Simulation summary

hybrid DFT (HSE06) run on an O vacancy with added N near the interface of amorphous HfO2 on amorphous InGa3Zn2O8, 1.0 Å into the amorphous HfO2 from interface 1 (remark: one site in one model; includes a wider rearrangement of the stack; this method missed its lab check) finished: transition level above valence band of amorphous InGa3Zn2O8 (+4/+3) = 2.14 eV, transition level above valence band of amorphous InGa3Zn2O8 (+3/-1) = 2.45 eV
TASK run on oxygen vacancy with incorporated sulfur near the interface between amorphous Al2O3 and the amorphous InGa3Zn2O8 beneath it, 0.7 Å deep in a-Al2O3, measured from interface 1 (remark: one site in one model; includes a wider rearrangement of the stack; an unsure charge correction; its depth differs with its charge; the same calculation in HSE06 missed its lab check) finished: transition level above valence band of amorphous InGa3Zn2O8 (+2/0) = 1.52 eV